Computed values

* O dangling bond (backed by one Hf) with F in place of the O near the interface of amorphous HfO2 on monolayer WSe2, 1.3 Å from interface 1 on the amorphous HfO2 side: HISS (remark: one site in one model; shallow levels aren't counted) charge state stable throughout the bandgap of single-layer WSe2 0.00 e